Calculated properties

| crystal | symmetry | functional | average DOS within approximately ±0.2 eV of the Fermi level [states/eV per atom] |
|---|---|---|---|
| BaSrNiSbO6 | F-43m | mBEEF | 0.166 |